Calculated properties

Compound, System, Method, Remark, Stable defect charge at E_F = E_V of 1L-WSe2 [e], Charge state with the lowest formation energy for E_F at the CBM of ML WSe2 [e]
interstitial hydrogen near the interface between amorphous HfO2 and monolayer WSe2, "5.6 Å into the amorphous HfO2 from interface 2, bonded to 1 O at charge +1, bonded to 3 Hf at charge -1", r²SCAN+rVV10, one site in one model; shallow levels aren't counted, 1, -1